{"compound": "wurtzite GaN", "space_group": "P63mc", "system": "pair made of Ga-site Al and Ga-site Mn, charge -1, spin 5/2, about C1 symmetry, nucleus: Mn with 4 N at 2.07 to 2.08 Å, part of the defect and with the most spin", "method": "DD-PBE0 on HSE06 geometries", "remark": "not checked against measurements", "⁵⁵Mn NQCC (eQV_zz/h) [MHz]": 2.29}